{"compound": "rhombohedral InGa3P3As", "space_group": "R3m, #160", "system": "(11-20) face, 9.9 Å thick", "method": "HSE06", "EA [eV]": 4.02}
{"compound": "tetragonal SrCaSb", "space_group": "I4/mmm, #139", "system": "(100) face, 4.8 Å thick", "method": "HSE12s", "EA [eV]": 2.05}
{"compound": "wolframite-type MgMoO4", "system": "(001) face, 7.3 Å thick", "method": "HISS", "EA [eV]": 4.22}
{"compound": "hexagonal CsZnAs", "space_group": "P-6m2, #187", "system": "(11-20) face, 4.2 Å thick", "method": "r²SCAN+SOC", "EA [eV]": 1.38}
{"compound": "trigonal MgPbSnSe3", "space_group": "P3m1, #156", "system": "(11-20) face, 6.2 Å thick", "method": "r2SCAN", "EA [eV]": 4.02}
{"compound": "rhombohedral Sn2HfSiO6", "space_group": "R3, #146", "system": "2D sheet, 2 layers thick", "method": "HSEsol", "remark": "doubtful", "EA [eV]": 2.18}
{"compound": "monoclinic Zn6S5Te", "space_group": "C2, #5", "system": "(100) face, 11.6 Å thick", "method": "LDA", "EA [eV]": 3.99}
{"compound": "Bi2InO4F", "space_group": "C2/m", "system": "(010) surface, 5.1 Å film", "method": "r2SCAN", "EA [eV]": 4.01}
{"compound": "trigonal Ga2PSb", "space_group": "P3m1, #156", "system": "(11-20) face, 8.1 Å thick", "method": "r²SCAN+rVV10", "EA [eV]": 3.86}
{"compound": "K4NaAt5", "space_group": "R-3m", "system": "(11-20) surface, 7.5 Å film", "method": "HSEsol", "EA [eV]": 2.19}
{"compound": "tetragonal CsNaPo", "space_group": "P4/nmm, #129", "system": "(100) face, 13.4 Å thick", "method": "TASK", "EA [eV]": 0.37}
{"compound": "monoclinic Zr2TiS6", "space_group": "C2/m, #12", "system": "2D sheet, 2 layers thick", "method": "LDA", "EA [eV]": 5.84}
{"compound": "tetragonal Cd5OS4", "space_group": "I-4m2, #119", "system": "(100) face, 6.1 Å thick", "method": "PBEsol", "remark": "doubtful: the cells may differ in a second way, such as a distortion that only some of them made, so their differences needn't come from the stated change", "EA [eV]": 4.55}
{"compound": "tetragonal Cd4AsSe2I", "space_group": "I-42m, #121", "system": "(100) face, 9.3 Å thick", "method": "LDA", "EA [eV]": 4.23}
{"compound": "monoclinic TeAsI", "space_group": "P21/m, #11", "system": "2D sheet, 2 layers thick", "method": "r²SCAN+D3(BJ)", "EA [eV]": 4.41}
{"compound": "orthorhombic SiGe", "space_group": "Fmmm, #69", "system": "(010) face, slab thickness 14.3 Å, H-passivated", "method": "r²SCAN+SOC", "EA [eV]": 3.77}
{"compound": "trigonal Ga3N2P", "space_group": "P3m1, #156", "system": "(11-20) face, 8.5 Å thick", "method": "r²SCAN+D3(BJ)-ATM", "EA [eV]": 4.28}
{"compound": "In5As4Sb", "space_group": "Imm2", "system": "(100) surface, 4.4 Å film", "method": "HISS+SOC", "EA [eV]": 3.44}
{"compound": "rhombohedral In4AlN3P2", "space_group": "R3m, #160", "system": "(11-20) face, 5.5 Å thick", "method": "r2SCAN", "EA [eV]": 4.38}
{"compound": "monoclinic BaS2", "space_group": "C2/c, #15", "system": "(010) face, 4.7 Å thick", "method": "HSE06@PBE", "EA [eV]": 2.79}
{"compound": "monoclinic HfSnO4", "space_group": "P2/c, #13", "system": "(001) face, 10.5 Å thick", "method": "mTASK", "EA [eV]": 2.62}
{"compound": "monoclinic CsC2N5", "space_group": "C2/c, #15", "system": "(001) face, 15.0 Å thick", "method": "HSE12", "EA [eV]": 1.46}
{"compound": "rhombohedral HoTlSe2", "space_group": "R-3m, #166", "system": "(11-20) face, 4.1 Å thick", "method": "PBEsol", "EA [eV]": 4.97}
{"compound": "Cd2HgZn2Se5", "space_group": "R3m", "system": "(11-20) surface, 8.3 Å film", "method": "PBEsol", "EA [eV]": 4.36}
{"compound": "orthorhombic BaSeS", "space_group": "Cmcm, #63", "system": "2D sheet, 3 layers thick", "method": "rev-vdW-DF2", "EA [eV]": 3.92}
{"compound": "monoclinic Sb2Se3", "space_group": "P21/c, #14", "system": "2D sheet, 1 monolayer", "method": "TM", "EA [eV]": 3.75, "observed": "Sb2Se3 (Pnma): electron affinity 4.15 eV"}
{"compound": "rhombohedral BiSbSeTe2", "space_group": "R-3m, #166", "system": "2D sheet, 2 layers thick", "method": "MS0", "EA [eV]": 4.59}
{"compound": "trigonal BaAlSnH", "space_group": "P3m1, #156", "system": "(11-20) face, 9.1 Å thick", "method": "HISS", "EA [eV]": 3.19}
{"compound": "monoclinic HfPtS3Se", "space_group": "Pm, #6", "system": "2D sheet, 1 monolayer", "method": "MS-PBEl", "remark": "doubtful", "EA [eV]": 4.96}
{"compound": "Li9BiSb2", "space_group": "Immm", "system": "(001) surface, 13.9 Å film", "method": "HISS+SOC", "EA [eV]": 2.59}
{"compound": "monoclinic KSnH", "space_group": "P21/m, #11", "system": "(010) face, 9.2 Å thick", "method": "PBEsol", "EA [eV]": 2.80}
{"compound": "imiterite (Ag2HgS2)", "space_group": "P21/c", "system": "(010) surface, 11.8 Å film", "method": "HSE06", "EA [eV]": 4.33}